Relaxed structures from a DFT study of interstitial O at the As core of the 90° Shockley partial in BAs (F-43m)

They can include metastable forms and reference structures, such as a clean host or a free molecule. Learned potentials proposed many of the starting structures, and made any amorphous part.

The defect in the dipole's cell (As288B288O, charge -2), relaxed in r2SCAN:
577
Lattice="16.5858 -16.6472 0.0114 18.557 16.6472 -0.0169 0 0 13.5337" pbc="T T T"
As 17.356 -14.207 0.024
B 19.261 -13.498 0.025
As 13.318 -11.441 0.014
As 19.165 -11.427 0.018
B 15.261 -10.732 0.019
B 21.077 -10.708 0.013
As 9.281 -8.698 0.016
As 15.215 -8.654 0.015
As 21.04 -8.658 0.01
B 11.259 -7.975 0.004
B 17.168 -7.965 0.015
As 17.178 -5.891 0.015
As 22.971 -5.937 0.004
B 24.909 -5.303 0.021
B 7.259 -5.177 0.011
B 13.263 -5.179 0.011
B 19.136 -5.205 0.012
As 24.925 -3.28 0.024
As 30.629 -3.188 0.015
As 7.193 -3.083 0.005
As 13.337 -3.092 0.012
As 19.207 -3.134 0.014
B 26.833 -2.591 0.038
B 21.165 -2.454 0.007
B 3.221 -2.432 0.026
B 15.348 -2.417 0.013
As 21.32 -0.378 -0.001
As 32.324 -0.371 0.016
As 15.56 -0.341 0.026
B 17.539 0.348 0.01
B 30.365 0.304 0.04
B 1.01 0.351 0.04
As 17.774 2.422 0.012
As 6.501 2.487 0.008
As 12.062 2.556 0.026
B 19.759 3.115 0.008
B 13.996 3.182 0.011
As 25.83 5.11 0.003
As 14.074 5.233 0.008
As 19.879 5.191 0.008
B 27.848 5.821 0.008
B 16.016 5.909 0.006
B 21.863 5.871 0.008
As 16.05 7.971 0.005
As 21.902 7.957 0.007
B 23.874 8.647 0.007
B 12.19 8.653 0.006
B 17.992 8.664 0.003
As 12.179 10.695 0.014
As 17.975 10.736 0.003
As 23.86 10.745 0.003
B 14.098 11.403 -0.002
B 19.915 11.432 0.003
As 19.843 13.508 0.005
B 15.939 14.19 0.002
As 3.004 -0.341 0.069
B 6.75 0.391 0.08
B 11.602 0.571 0.3
B 9.951 0.566 0.995
As 9.33 2.543 1.528
As 10.303 -3.012 1.592
B 7.369 5.969 1.644
As 14.459 -14.214 1.714
B 16.371 -13.502 1.717
As 16.257 -11.429 1.711
As 22.049 -11.397 1.695
B 12.287 -10.776 1.709
B 18.187 -10.732 1.709
As 12.254 -8.674 1.701
As 18.143 -8.662 1.706
As 23.936 -8.648 1.679
B 8.291 -7.977 1.708
B 14.223 -7.965 1.709
B 20.079 -7.968 1.703
B 25.879 -8.001 1.696
As 25.875 -5.975 1.701
As 14.232 -5.875 1.709
As 20.085 -5.908 1.704
As 8.291 -5.849 1.697
B 27.795 -5.278 1.72
B 16.211 -5.194 1.709
B 22.026 -5.237 1.698
B 10.281 -5.132 1.651
As 22.073 -3.179 1.701
As 27.795 -3.234 1.73
As 4.249 -3.107 1.72
As 16.285 -3.115 1.714
B 24.009 -2.538 1.704
B 29.7 -2.503 1.71
B 6.204 -2.369 1.732
B 12.383 -2.357 1.686
B 18.268 -2.43 1.709
As 24.063 -0.472 1.696
As 29.375 -0.47 1.702
As 18.435 -0.353 1.715
B 20.411 0.333 1.701
B 33.26 0.344 1.697
B 14.685 0.365 1.731
O 28.012 2.125 1.678
As 26.268 2.178 1.727
As 14.891 2.442 1.705
As 20.697 2.403 1.703
As 3.657 2.453 1.711
B 29.114 2.991 1.697
B 16.851 3.128 1.706
B 22.725 3.072 1.7
B 5.53 3.194 1.691
B 11.179 3.31 1.686
As 28.872 5.116 1.696
As 16.958 5.201 1.7
As 22.839 5.161 1.701
As 11.206 5.314 1.692
B 24.847 5.82 1.706
B 13.142 5.944 1.696
B 18.92 5.892 1.7
As 24.875 7.943 1.698
As 13.158 7.983 1.697
As 18.962 7.969 1.697
B 15.089 8.668 1.695
B 20.922 8.661 1.697
As 15.07 10.725 1.693
As 20.91 10.744 1.696
B 16.995 11.426 1.693
B 22.866 11.452 1.696
As 16.923 13.494 1.691
B 18.837 14.2 1.694
As 18.635 16.292 1.7
As 12.723 -0.284 1.771
B 25.985 0.178 1.78
B 3.979 0.373 1.773
As 6.043 -0.269 1.871
As 9.846 -0.239 3.03
B 9.405 -2.302 3.293
B 30.386 0.308 3.332
B 8.356 3.28 3.251
As 8.337 5.302 3.314
As 17.361 -14.205 3.413
B 13.478 -13.515 3.432
B 19.264 -13.492 3.412
As 13.321 -11.443 3.404
As 19.166 -11.426 3.402
B 15.263 -10.734 3.403
B 21.082 -10.719 3.394
As 9.281 -8.698 3.397
As 15.217 -8.657 3.399
As 21.044 -8.664 3.392
B 11.255 -7.963 3.386
B 17.17 -7.966 3.399
B 22.973 -7.979 3.378
As 17.18 -5.893 3.399
As 22.972 -5.94 3.387
As 11.257 -5.843 3.371
B 24.913 -5.311 3.385
B 13.251 -5.164 3.402
B 19.137 -5.205 3.397
B 7.31 -5.117 3.398
As 24.921 -3.291 3.386
As 30.643 -3.191 3.392
As 13.304 -3.067 3.412
As 19.208 -3.135 3.399
As 7.3 -2.979 3.395
B 26.828 -2.593 3.444
B 21.165 -2.456 3.397
B 3.205 -2.436 3.404
B 15.331 -2.409 3.412
As 21.303 -0.381 3.399
As 32.349 -0.369 3.385
As 2.985 -0.343 3.42
B 23.247 0.269 3.394
B 1.013 0.353 3.4
B 11.787 0.396 3.446
B 17.53 0.351 3.428
As 23.626 2.341 3.437
As 17.776 2.425 3.403
As 30.137 2.394 3.41
As 12.025 2.483 3.374
As 6.479 2.557 3.397
B 13.972 3.146 3.393
B 19.763 3.117 3.399
As 25.835 5.109 3.415
As 14.061 5.213 3.387
As 19.882 5.195 3.393
B 27.852 5.819 3.387
B 16.009 5.896 3.39
B 21.869 5.877 3.392
B 10.255 5.974 3.377
As 10.256 7.999 3.385
As 16.045 7.962 3.386
As 21.91 7.968 3.388
B 12.194 8.657 3.387
B 17.988 8.658 3.388
B 23.889 8.666 3.387
As 12.186 10.696 3.391
As 17.972 10.73 3.385
As 23.887 10.779 3.384
B 14.106 11.401 3.391
B 19.911 11.427 3.386
As 19.835 13.502 3.384
B 15.951 14.19 3.384
As 15.533 -0.334 3.452
B 25.711 2.989 3.489
As 26.582 -0.591 3.636
B 6.932 0.561 3.698
B 8.575 0.557 4.406
As 24.263 -0.553 4.95
As 9.194 2.523 4.929
As 10.291 -3.011 5.043
As 29.54 -0.393 5.034
B 7.378 5.959 5.032
As 14.464 -14.217 5.114
B 16.376 -13.504 5.115
As 16.256 -11.431 5.098
As 22.048 -11.387 5.094
B 12.299 -10.753 5.088
B 18.187 -10.732 5.096
As 12.26 -8.66 5.08
As 18.143 -8.662 5.091
As 23.942 -8.647 5.065
B 8.291 -7.976 5.089
B 14.227 -7.961 5.088
B 20.081 -7.968 5.086
B 25.877 -7.979 5.084
As 8.291 -5.853 5.086
As 14.238 -5.876 5.088
As 20.089 -5.908 5.087
As 25.876 -5.948 5.088
B 27.812 -5.293 5.097
B 16.217 -5.195 5.09
B 22.032 -5.236 5.08
B 10.275 -5.132 5.068
As 27.803 -3.26 5.11
As 22.086 -3.186 5.082
As 4.229 -3.125 5.088
As 16.297 -3.119 5.094
B 24.027 -2.566 5.072
B 29.673 -2.493 5.072
B 6.163 -2.373 5.085
B 18.281 -2.428 5.094
B 12.334 -2.35 5.125
As 18.47 -0.353 5.108
B 20.44 0.339 5.098
B 33.284 0.344 5.075
B 3.858 0.369 5.127
As 27.005 2.329 5.098
As 14.875 2.442 5.097
As 20.698 2.412 5.099
As 3.654 2.459 5.095
B 16.846 3.124 5.092
B 22.706 3.091 5.108
B 28.996 3.079 5.066
B 5.534 3.215 5.095
B 11.129 3.181 5.061
As 11.178 5.241 5.063
As 16.956 5.2 5.085
As 22.838 5.174 5.087
As 28.895 5.162 5.076
B 24.845 5.847 5.089
B 13.121 5.909 5.076
B 18.921 5.889 5.085
As 13.147 7.96 5.076
As 18.961 7.965 5.081
As 24.872 7.955 5.081
B 15.085 8.648 5.077
B 20.921 8.655 5.081
As 15.074 10.703 5.073
As 20.906 10.737 5.078
B 16.996 11.421 5.077
B 22.859 11.439 5.076
As 16.931 13.493 5.073
B 18.848 14.2 5.08
As 18.668 16.294 5.086
As 5.807 -0.289 5.176
As 12.489 -0.259 5.248
B 27.563 0.293 5.19
B 14.565 0.372 5.156
As 8.68 -0.269 6.408
B 9.137 -2.332 6.667
As 21.42 -0.377 6.749
B 23.456 0.293 6.724
B 30.419 0.294 6.736
As 23.745 2.36 6.748
B 8.354 3.26 6.662
As 8.328 5.287 6.718
As 17.364 -14.205 6.804
B 19.267 -13.494 6.8
As 13.301 -11.448 6.785
As 19.17 -11.422 6.788
B 15.253 -10.739 6.788
B 21.083 -10.7 6.781
As 9.287 -8.689 6.781
As 15.211 -8.658 6.783
As 21.05 -8.646 6.778
B 11.261 -7.969 6.769
B 17.168 -7.965 6.783
B 22.984 -7.958 6.761
As 11.272 -5.861 6.753
As 17.182 -5.889 6.784
As 22.992 -5.91 6.771
B 24.937 -5.253 6.781
B 7.259 -5.176 6.778
B 13.264 -5.178 6.778
B 19.145 -5.201 6.78
As 24.971 -3.203 6.788
As 30.645 -3.21 6.755
As 7.193 -3.083 6.772
As 13.339 -3.09 6.781
As 19.225 -3.127 6.783
B 26.916 -2.58 6.824
B 3.222 -2.432 6.797
B 15.35 -2.416 6.784
B 21.196 -2.447 6.775
As 32.371 -0.371 6.761
As 3.011 -0.34 6.844
As 15.565 -0.341 6.801
B 17.549 0.35 6.79
B 1.021 0.353 6.817
B 6.75 0.391 6.848
As 17.779 2.424 6.787
As 30.011 2.367 6.778
As 6.503 2.488 6.776
As 12.06 2.556 6.792
B 25.838 3.007 6.762
B 19.766 3.115 6.789
B 31.96 3.122 6.777
B 13.993 3.184 6.778
As 25.854 5.122 6.764
As 14.073 5.235 6.774
As 19.883 5.191 6.78
B 27.851 5.835 6.764
B 16.015 5.911 6.775
B 21.869 5.871 6.781
B 10.253 5.954 6.751
As 10.254 7.985 6.757
As 16.05 7.971 6.773
As 21.904 7.957 6.776
B 12.194 8.643 6.768
B 23.876 8.648 6.775
B 17.992 8.665 6.772
As 12.186 10.678 6.773
As 17.976 10.735 6.771
As 23.861 10.745 6.77
B 14.106 11.385 6.757
B 19.916 11.432 6.772
As 19.844 13.507 6.774
B 15.949 14.184 6.761
As 27.219 -0.576 7.035
B 11.6 0.572 7.067
B 9.95 0.566 7.762
As 29.477 -0.543 8.341
As 9.33 2.542 8.295
As 23.938 -8.644 8.446
B 10.282 -5.129 8.418
As 10.303 -3.01 8.359
B 7.371 5.972 8.411
As 14.424 -14.218 8.483
B 16.353 -13.503 8.485
As 16.251 -11.43 8.478
As 22.052 -11.395 8.462
B 12.268 -10.788 8.475
B 18.186 -10.73 8.477
As 12.243 -8.677 8.467
As 18.146 -8.658 8.473
B 8.295 -7.972 8.474
B 14.217 -7.971 8.476
B 20.086 -7.958 8.47
B 25.878 -7.994 8.46
As 25.875 -5.965 8.468
As 14.231 -5.877 8.476
As 20.101 -5.894 8.471
As 8.293 -5.846 8.464
B 27.811 -5.325 8.487
B 16.214 -5.194 8.476
B 22.05 -5.211 8.465
As 27.813 -3.307 8.514
As 4.249 -3.107 8.489
As 16.294 -3.114 8.481
As 22.122 -3.143 8.47
B 29.706 -2.569 8.456
B 24.077 -2.482 8.48
B 6.205 -2.369 8.5
B 12.382 -2.355 8.453
B 18.284 -2.427 8.476
As 18.484 -0.354 8.477
As 24.258 -0.4 8.47
As 12.722 -0.284 8.537
B 20.496 0.334 8.466
B 33.245 0.343 8.467
B 3.983 0.373 8.545
B 14.682 0.367 8.497
As 26.751 2.312 8.503
As 14.888 2.444 8.472
As 20.74 2.405 8.468
As 3.666 2.454 8.479
B 28.888 2.975 8.466
B 16.847 3.13 8.473
B 22.784 3.065 8.469
B 5.536 3.196 8.458
B 11.178 3.31 8.453
As 28.839 5.11 8.46
As 16.957 5.202 8.467
As 22.86 5.157 8.466
As 11.205 5.314 8.459
B 24.865 5.825 8.472
B 13.141 5.943 8.463
B 18.92 5.894 8.467
As 24.88 7.945 8.464
As 13.158 7.98 8.465
As 18.962 7.97 8.465
B 15.088 8.667 8.463
B 20.923 8.662 8.464
As 15.07 10.723 8.463
As 20.91 10.744 8.464
B 16.993 11.425 8.462
B 22.866 11.452 8.464
As 16.919 13.492 8.459
B 18.834 14.2 8.463
As 18.63 16.292 8.474
As 6.046 -0.269 8.641
B 26.235 0.285 8.571
As 9.845 -0.239 9.797
B 8.357 3.28 10.018
B 22.975 -7.972 10.144
As 11.258 -5.84 10.137
B 9.405 -2.302 10.06
As 32.293 -0.376 10.134
B 30.265 0.299 10.126
As 12.023 2.484 10.141
As 8.337 5.302 10.081
B 10.254 5.974 10.142
As 17.362 -14.205 10.17
B 19.266 -13.492 10.173
As 13.295 -11.455 10.166
As 19.167 -11.425 10.167
B 15.249 -10.745 10.167
B 21.083 -10.717 10.16
As 9.285 -8.691 10.165
As 15.211 -8.663 10.165
As 21.046 -8.66 10.159
B 11.255 -7.959 10.155
B 17.168 -7.969 10.164
As 17.184 -5.892 10.164
As 22.979 -5.93 10.156
B 24.916 -5.292 10.156
B 13.252 -5.162 10.168
B 19.144 -5.2 10.162
B 7.311 -5.117 10.166
As 24.947 -3.263 10.168
As 30.632 -3.191 10.18
As 13.306 -3.066 10.176
As 19.227 -3.127 10.163
As 7.3 -2.979 10.162
B 26.864 -2.596 10.195
B 3.202 -2.436 10.172
B 15.333 -2.409 10.174
B 21.194 -2.443 10.163
As 21.394 -0.37 10.176
As 2.981 -0.344 10.189
As 15.54 -0.334 10.209
B 23.383 0.286 10.197
B 1.005 0.353 10.17
B 11.785 0.396 10.211
B 17.542 0.351 10.179
As 17.78 2.425 10.159
As 23.724 2.351 10.192
As 29.979 2.373 10.151
As 6.481 2.557 10.164
B 25.828 3.006 10.223
B 13.969 3.147 10.16
B 19.768 3.114 10.15
B 31.945 3.112 10.151
As 25.85 5.12 10.187
As 14.06 5.214 10.155
As 19.886 5.193 10.154
B 27.849 5.831 10.161
B 16.007 5.898 10.157
B 21.875 5.875 10.152
As 10.254 7.998 10.151
As 16.043 7.964 10.155
As 21.913 7.967 10.152
B 12.195 8.647 10.16
B 17.987 8.66 10.156
B 23.891 8.666 10.153
As 12.185 10.68 10.17
As 17.97 10.732 10.154
As 23.888 10.778 10.151
B 14.099 11.398 10.161
B 19.909 11.428 10.154
As 19.831 13.503 10.153
B 15.938 14.187 10.151
As 26.674 -0.583 10.333
B 6.934 0.561 10.465
B 8.576 0.557 11.174
As 9.194 2.523 11.697
As 14.452 -14.219 11.846
As 12.259 -8.661 11.847
As 23.939 -8.651 11.831
B 25.875 -7.984 11.849
B 22.029 -5.235 11.849
B 10.275 -5.132 11.835
As 10.291 -3.011 11.81
B 20.435 0.339 11.843
B 33.229 0.341 11.846
As 20.695 2.411 11.843
B 22.7 3.09 11.832
B 11.13 3.181 11.828
As 11.178 5.241 11.83
As 16.956 5.199 11.849
As 22.836 5.172 11.849
B 13.12 5.909 11.846
B 18.921 5.888 11.847
B 7.377 5.957 11.797
As 13.146 7.96 11.849
As 18.961 7.965 11.846
As 24.871 7.955 11.848
B 15.082 8.652 11.846
B 20.922 8.654 11.845
As 15.067 10.711 11.848
As 20.906 10.736 11.843
B 16.991 11.425 11.845
B 22.859 11.438 11.842
As 16.921 13.498 11.846
B 18.84 14.2 11.846
As 18.638 16.291 11.845
B 16.369 -13.508 11.852
As 16.252 -11.434 11.859
As 22.047 -11.389 11.86
B 12.295 -10.754 11.858
B 18.184 -10.734 11.858
As 18.141 -8.664 11.856
B 8.291 -7.978 11.857
B 14.226 -7.962 11.855
B 20.079 -7.97 11.851
As 25.869 -5.955 11.856
As 8.291 -5.854 11.854
As 14.238 -5.876 11.852
As 20.088 -5.908 11.853
B 27.803 -5.293 11.87
B 16.217 -5.195 11.854
As 27.784 -3.26 11.884
As 22.089 -3.18 11.855
As 4.228 -3.126 11.854
As 16.297 -3.119 11.855
B 24.03 -2.563 11.862
B 29.65 -2.488 11.866
B 6.162 -2.373 11.852
B 18.28 -2.428 11.852
B 12.334 -2.35 11.89
As 24.295 -0.542 11.896
As 18.469 -0.353 11.855
As 29.467 -0.398 11.873
As 5.807 -0.289 11.942
B 27.523 0.301 11.926
B 3.858 0.368 11.892
B 14.566 0.372 11.915
As 26.993 2.333 11.904
As 14.876 2.442 11.859
As 3.653 2.458 11.857
B 16.846 3.124 11.851
B 28.985 3.082 11.88
B 5.534 3.213 11.86
As 28.891 5.163 11.851
B 24.842 5.847 11.855
As 12.49 -0.259 12.011
As 8.681 -0.269 13.175
B 9.137 -2.333 13.434
B 8.353 3.259 13.429
B 13.477 -13.514 13.53
B 22.971 -7.976 13.527
As 11.271 -5.865 13.52
As 26.603 -0.58 13.52
B 23.282 0.266 13.507
As 23.627 2.338 13.5
As 30.139 2.392 13.519
B 25.696 2.989 13.49
As 8.328 5.287 13.484
B 10.253 5.953 13.518
As 10.253 7.985 13.524
